(101)-oriented alpha-cristobalite SiO2 with a silanol number of 4.9 OH/nm2 (all single silanols), reaction O-H* + SiMe3(NHSiMe3) + MeNH2 → O-SiMe3* + SiMe3(NH2) + MeNH2 (first ligand exchange), 1.63 nm² cell; HSE06-D3(BJ)//r2SCAN+rVV10 with a ωB97M-V cluster correction (remark: not checked against measurements); joint adsorption energy of both molecules before reaction, negative if bound -1.71 eV; overall reaction energy ΔE (isolated reactants → isolated products) -0.82 eV